Computed values

trigonal Al3Ga5N6As2 [P3m1]; MACE-MPA-0 (machine-learned potential); lowest optical phonon at the zone centre (negative if imaginary) 35.58 cm⁻¹
YCd2SbO6 [R3]; DFT (LDA); calculated band gap 1.9 eV
D022 Pt3V, uniaxial [110] strain of +1.5%; PET-OMat-S (machine-learned potential) (remark: without LO-TO splitting); top optical phonon 174 cm⁻¹
monoclinic CdKCsO2 [C2/m]; hybrid DFT (HSE06); density 4.723 g/cm³; mean distance to the nearest neighbour 2.416 Å; lattice constant a 14.66 Å; lattice constant b 3.880 Å; lattice constant c 10.05 Å; β of the conventional cell 128.9 °